DFT results

We ran optPBE-vdW on Mg3Pb3Cu4In4 (Cm) (ordered Cm structure with 38% unlike-atom pairs) and found that its calculated E_gap is 0.00 eV.
We ran CAM-B3LYP on CuWO3F2 (P2_1/m) and found that its calculated E_gap is 7.37 eV.
We ran r²SCAN on CdPtSi (Pnma) (keeping the MgPtSi lattice) and found that its calculated E_gap is 0.00 eV.
We ran HSE12 on Cr2S3Se (P3m1) (+1% biaxial strain in the (0001) plane) and found that its calculated E_gap is 0.61 eV.
When MnRuZnGa (F-43m) (tetrahedral magnetic structure) is calculated with WC, the calculated E_gap is 0.00 eV.
When TiFe2Ga (Fm-3m) is calculated with PBEsol+DMFT, the calculated E_gap is 0.00 eV.
We ran r²SCAN on Ba2ScBiO6 (P4/mmm) (ordered P4/mmm structure with 67% unlike-atom pairs) and found that its calculated E_gap is 1.20 eV.
We ran evGW0@r2SCAN on Si2PN3 (P2_1) (keeping the Ge2PN3 lattice) and found that its calculated E_gap is 2.72 eV.
When C4H9NO4Se (Pc) (P = 1 GPa) is calculated with r2SCAN+D3(BJ), the calculated E_gap is 4.13 eV.
When BeP2 (P2_1/c) (P = 5 GPa) is calculated with HSE06, the calculated E_gap is 1.68 eV.
When LaAlS3 (R-3c) (uniaxial [1-100] strain of -3%) is calculated with HSE06 (remark: doubtful: the cells may differ in a second way, such as a distortion that only some of them made, so their differences needn't come from the stated change), the calculated E_gap is 2.20 eV.
We ran DD-RSH-CAM on Cs2Rb2HgSb2 (R-3m) and found that its calculated E_gap is 1.73 eV.
We ran HSE06 on HgMn2GeO6 (R3) and found that its calculated E_gap is 2.32 eV.
When rhombohedral BaBiO3 (sheared by +2.4% between the [0001] and [11-20] axes) is calculated with r²SCAN (remark: doubtful: the cells may differ in a second way, such as a distortion that only some of them made, so their differences needn't come from the stated change), the calculated E_gap is 0.26 eV.
We ran vdW-DF-cx on Cu2Ag (I4/mmm) and found that its calculated E_gap is 0.00 eV.
We ran HSE06 on Ga2Al4AsSb5 (Pmm2) and found that its calculated E_gap is 1.22 eV.
We ran PBEsol+U+SOC on MnS6F2 (C2/m) (moments aligned ferromagnetically) and found that its calculated E_gap is 1.30 eV.
We ran HSE06 on SiO2 (I41/amd) and found that its calculated E_gap is 8.47 eV. In the lab, SiO2 (phase not stated) shows a band gap of 9.0 eV (300 K).
When C24H20Si (P-42_1c) (under biaxial strain of +0.5% in the (110) plane) is calculated with r2SCAN50, the calculated E_gap is 7.53 eV.
We ran HSE06 on HfTa2Zn3 (P4/mmm) and found that its calculated E_gap is 0.00 eV.
When Cu2CdSiTe4 (Ama2) is calculated with TASK, the calculated E_gap is 0.87 eV.
We ran HSE12 on Cu4In3Bi (C2/m) and found that its calculated E_gap is 0.00 eV.
When CsRb2CdF5 (Immm) (under biaxial strain of -2.25% in the (100) plane) is calculated with r2SCAN0, the calculated E_gap is 7.57 eV.
We ran r²SCAN on Hg4SSeTe2 (P1) and found that its calculated E_gap is 0.00 eV.